Calculated properties

1. trigonal PaCoP [No. 164]: DFT (r2SCAN) number of 6d electrons per protactinium atom in filled states 3.3, number of 5f electrons per protactinium atom in filled states 1.6, barycentre of the filled part of the Pa 5f band referenced to the Fermi energy -1.48 eV, number of 3d electrons per cobalt atom in filled states 7.9, barycentre of the filled part of the Co 3d band referenced to the Fermi energy -2.03 eV, number of 3p electrons per phosphorus atom in filled states 3.4
2. orthorhombic CsBa2SnS4 [No. 63]: r²SCAN+rVV10 number of 5p electrons per cesium atom in filled states 6.0, barycentre of the filled part of the Cs 5p band referenced to the Fermi energy -9.13 eV, number of 5p electrons per barium atom in filled states 6.0, barycentre of the filled part of the Ba 5p band referenced to the Fermi energy -13.29 eV, number of 5s electrons per tin atom in filled states 1.4, barycentre of the filled part of the Sn 5s band referenced to the Fermi energy -7.81 eV
3. cubic Zn4As2P [No. 227]: DFT (r2SCAN) number of 3p electrons per phosphorus atom in filled states 4.6, barycentre of the filled part of the P 3p band referenced to the Fermi energy -2.87 eV
4. monoclinic CuFe2(P2O7)2 [No. 14]: r²SCAN+U number of 3d electrons per copper atom in filled states 9.2, occupied Cu 3d band center relative to the valence band maximum -1.88 eV, number of 3d electrons per iron atom in filled states 5.6, occupied Fe 3d band center relative to the valence band maximum -6.14 eV, number of 3p electrons per phosphorus atom in filled states 1.1, occupied P 3p band center relative to the valence band maximum -5.81 eV
5. tetragonal LaMnCoGe2 [No. 119]: DFT (r2SCAN) number of 3d electrons per cobalt atom in filled states 7.8, barycentre of the filled part of the Co 3d band referenced to the Fermi energy -2.06 eV, number of 4s electrons per germanium atom in filled states 1.4, barycentre of the filled part of the Ge 4s band referenced to the Fermi energy -9.00 eV, number of 4p electrons per germanium atom in filled states 3.2, barycentre of the filled part of the Ge 4p band referenced to the Fermi energy -2.98 eV
6. Yb4(AsO2)2(AsO3)(AsO4) [P1]: DFT (r2SCAN) number of 5d electrons per ytterbium atom in filled states 1.1, barycentre of the filled part of the Yb 5d band referenced to the Fermi energy -5.41 eV, number of 4f electrons per ytterbium atom in filled states 13.4, barycentre of the filled part of the Yb 4f band referenced to the Fermi energy -1.17 eV, number of 4s electrons per arsenic atom in filled states 1.1, barycentre of the filled part of the As 4s band referenced to the Fermi energy -9.56 eV
7. tetragonal SrCa2YPd [No. 123]: DFT (r2SCAN) number of 4d electrons per yttrium atom in filled states 2.1, barycentre of the filled part of the Y 4d band referenced to the Fermi energy -1.26 eV, number of 4d electrons per palladium atom in filled states 9.5, barycentre of the filled part of the Pd 4d band referenced to the Fermi energy -3.59 eV
8. orthorhombic Eu2Re2O7 [No. 46]: DFT (r2SCAN) number of 5d electrons per europium atom in filled states 0.9, barycentre of the filled part of the Eu 5d band referenced to the Fermi energy -5.22 eV, number of 4f electrons per europium atom in filled states 6.6, barycentre of the filled part of the Eu 4f band referenced to the Fermi energy -0.65 eV, number of 5d electrons per rhenium atom in filled states 4.4, barycentre of the filled part of the Re 5d band referenced to the Fermi energy -4.48 eV
9. tetragonal SrRhAgP [No. 129]: DFT (r2SCAN) number of 4d electrons per rhodium atom in filled states 8.3, barycentre of the filled part of the Rh 4d band referenced to the Fermi energy -3.86 eV, number of 4d electrons per silver atom in filled states 9.9, barycentre of the filled part of the Ag 4d band referenced to the Fermi energy -4.78 eV, number of 3p electrons per phosphorus atom in filled states 3.9, barycentre of the filled part of the P 3p band referenced to the Fermi energy -4.50 eV
10. monoclinic CaH2P4O12 [No. 14]: DFT (r2SCAN) number of 1s electrons per hydrogen atom in filled states 0.4, occupied H 1s band center relative to the valence band maximum -7.67 eV, number of 3p electrons per phosphorus atom in filled states 1.1, occupied P 3p band center relative to the valence band maximum -5.57 eV, number of 2p electrons per oxygen atom in filled states 5.0, occupied O 2p band center relative to the valence band maximum -2.73 eV
11. CaLa2YTe4 [P2/m]: r²SCAN+rVV10 number of 5p electrons per tellurium atom in filled states 4.6, barycentre of the filled part of the Te 5p band referenced to the Fermi energy -4.14 eV
12. MgPtAl3 [Pnma]: DFT (r2SCAN) number of 5d electrons per platinum atom in filled states 9.1, barycentre of the filled part of the Pt 5d band referenced to the Fermi energy -4.77 eV, number of 3p electrons per aluminum atom in filled states 2.4, barycentre of the filled part of the Al 3p band referenced to the Fermi energy -3.82 eV
13. monoclinic C8H16N2S4 [No. 14]: r²SCAN+rVV10 number of 2p electrons per carbon atom in filled states 2.9, occupied C 2p band center relative to the valence band maximum -5.49 eV, number of 1s electrons per hydrogen atom in filled states 0.7, occupied H 1s band center relative to the valence band maximum -5.55 eV, number of 2p electrons per nitrogen atom in filled states 2.9, occupied N 2p band center relative to the valence band maximum -5.12 eV
14. RbLaTiO4 [P4/nmm]: DFT (r2SCAN) number of 3d electrons per titanium atom in filled states 2.0, occupied Ti 3d band center relative to the valence band maximum -2.74 eV, number of 2p electrons per oxygen atom in filled states 4.9, occupied O 2p band center relative to the valence band maximum -1.73 eV
15. cubic TiPtAuZn [No. 216]: DFT (r2SCAN) number of 3d electrons per zinc atom in filled states 10, barycentre of the filled part of the Zn 3d band referenced to the Fermi energy -7.66 eV
16. monoclinic CdInI3 [No. 12]: r²SCAN+rVV10 number of 4d electrons per cadmium atom in filled states 10, occupied Cd 4d band center relative to the valence band maximum -8.36 eV, number of 5s electrons per indium atom in filled states 2.0, occupied In 5s band center relative to the valence band maximum -2.65 eV, number of 5p electrons per indium atom in filled states 1.0, number of 5p electrons per iodine atom in filled states 5.4